RPBE//r²SCAN+rVV10 run on Ge(111), with one H on each top Ge atom, etch step (*Ge)GeH(OH)2 + HF(g) + H2O(g) → *GeH + GeHF(OH)2(g) + H2O(g) (HF breaking the last Ge-Ge back bond, with H2O as the proton's relay), 1.25 nm² cell (remark: r2SCAN+rVV10 missed its lab check on barriers) finished: forward barrier from the adsorbed state = 1.66 eV, energy of the transition state with respect to the infinitely separated reactants = 1.04 eV, backward barrier from the surface-bound products = 1.33 eV, overall activation energy (maximum energy rise from any state to any later state, desorption included) = 1.66 eV
a mean-field microkinetic model on optB88-vdW//rev-vdW-DF2 (worse than guessing on published processes) run on thermal ALD of RuAl on Al-terminated RuAl(100) from Ru(acac)3, then Al(CH3CH(CH2)CH3)3, doses: 10 Pa for 2 s then 100 Pa for 10 s, with 5 s purges, acac: acetylacetonate (remark: this model missed its lab check; the model has no sink for the precursor's carbon, so any that stays limits growth; saturation is unsure, as dense layers rebuild the surface; the cycles deposit an excess of the co-reactant's metal, off the film's composition, with solid Al2O3 favoured; the amount may depend on the film's assumed reach; the co-reactant alone keeps depositing its own metal) finished: net Al deposition per ALD cycle at 300 °C = 91000 atoms/nm², net Ru deposition per ALD cycle at 300 °C = 5.0 atoms/nm²